[r2SCAN+rVV10] NbW₃S₇Se [P3m1, trigonal], pressure: 4 GPa: average DOS within approximately ±0.4 eV of the Fermi level = 0.201 states/eV per atom
[DFT (PBEsol)] Fe₅Co₆In [Immm, orthorhombic], ε_biax = +1.6% in the (001) plane: average DOS within approximately ±0.4 eV of the Fermi level = 0.819 states/eV per atom, spin polarisation near the Fermi level = -57.59 %, maximum site-projected spin moment = 2.828 Bohr magnetons, strain energy = 6.403 meV/atom, mean in-plane stress σ_∥ (positive = tensile) = 5.408 GPa
[OFR2] MnFe₈Ni₃ [Pmmm, orthorhombic], pressure: 5 GPa: average DOS within approximately ±0.4 eV of the Fermi level = 0.885 states/eV per atom, spin polarisation near the Fermi level = -47.00 %, maximum site-projected spin moment = 3.252 Bohr magnetons
[HSE12] Cu₄In₃Bi [Cm, monoclinic]: average DOS within approximately ±0.4 eV of the Fermi level = 0.270 states/eV per atom